{"compound": "orthorhombic Au₃In", "space_group": "Pmmn", "system": "Ga_In defect, 25% Ga", "method": "GGA-PBE", "remark": "doubtful", "DOS within ~0.4 eV of E_F [states/eV per atom]": 0.323}
{"compound": "trigonal HfMoCN", "space_group": "P3m1", "method": "GGA-PBE", "DOS within ~0.4 eV of E_F [states/eV per atom]": 0.373}